## ordered In0.8Al0.2N (space group #160)
PBEsol0 results
calculated VBM–CBM gap: 1.65 eV

## ScGe2NbO8 (space group #119)
HSE06 results
calculated VBM–CBM gap: 4.75 eV

## CaV2O6 (space group C2/m)
HSE06 results
calculated VBM–CBM gap: 4.46 eV

## Au3Sc2Y (space group #123)
HSE06 results
calculated VBM–CBM gap: 0.00 eV